First-principles data

formula & system & theory & remark & result \\
\hline
the reaction Al(iPr-amd)(C2H5)* → Al(iPr-amd)* + C2H5* on Al/Cu-terminated η2-CuAl(001) (axes b < c < a) & iPr-amd: N,N'-diisopropylacetamidinate & r2SCAN+rVV10//rev-vdW-DF2 & the same calculation in rev-vdW-DF2 missed its lab check & activation energy from the adsorbed reactant 1.14 eV \\
MoO2(acac)2* to MoO(acac)2* + O* conversion on the (110) surface of molybdenum precovered with 11.4 silicon atoms per nm² & 1.75 nm² cell, acac: acetylacetonate & RPBE//rev-vdW-DF2 & the surface itself rearranges; only an estimate, as no saddle converged & activation energy from the adsorbed reactant 2.16 eV; ETS − E(gas-phase reactant) 0.54 eV \\
the reaction Rh(acac)3* → Rh(CH3C(O)CHC(CH2)O)(acac)2* + H* on Rh(100) & acac: acetylacetonate & r2SCAN+rVV10//rev-vdW-DF2 & the same calculation in rev-vdW-DF2 missed its lab check & activation energy from the adsorbed reactant 0.37 eV; ETS − E(gas-phase reactant) -3.33 eV \\
HCOOH* → COOH* + H* on acac-precovered Ru(0001) (2.5 acac/nm²) & 1.59 nm² cell, acac: acetylacetonate & optB88-vdW//rev-vdW-DF2 & the same calculation in rev-vdW-DF2 missed its lab check on clean surfaces' barriers; the saddle is mainly another motion than the bond's breaking & activation energy from the adsorbed reactant 0.26 eV; reverse reaction barrier with respect to separately adsorbed products 1.16 eV \\
surface reaction CH3OH* → CH3* + OH* on Ir(111) precovered with 1.9 (Cp)/nm² & 1.61 nm² surface supercell & r2SCAN+rVV10//rev-vdW-DF2 & the same calculation in rev-vdW-DF2 missed its lab check on clean surfaces' barriers; the layer has a lower arrangement that the search missed & activation energy from the adsorbed reactant 1.90 eV; reverse reaction barrier with respect to separately adsorbed products 2.28 eV; ETS − E(gas-phase reactant) 1.27 eV \\
bond cleavage in adsorbed SiCl3I yielding SiCl3* + I* on the Mo/Si termination of tetragonal MoSi2(110) & - & RPBE//rev-vdW-DF2 & - & activation energy from the adsorbed reactant 0.28 eV; ETS − E(gas-phase reactant) -0.48 eV \\